{"compound": "MgPbSn4Se6", "space_group": "P2/m", "system": "neutral Se vacancy (site 4 of 4), 24-atom cell, from the pure elements", "method": "GGA-PBEsol", "formation energy [eV]": 2.22}
{"compound": "CdS2Sn (11-20) surface", "space_group": "No. 186", "system": "9.9 Å film", "method": "HSE06 hybrid DFT", "theoretical band gap [eV]": 2.16}
{"compound": "ZrTeS4", "system": "Nb substituting for Te in a sheet, 1 in 6", "method": "GGA-PBEsol", "work function [eV]": 5.16}
{"compound": "Ag2BeSiTe4", "space_group": "No. 82", "system": "Zn_Ag (site 1 of 2), 1 in 16", "method": "PET-OMAD-S (machine-learned potential)", "substitution energy [eV]": -0.26}